formula, space group, system, theory, theoretical E_gap [eV]
AlCl3, C2/m, "(001) biaxial strain, ε = -0.75%", LDA (VWN), 4.9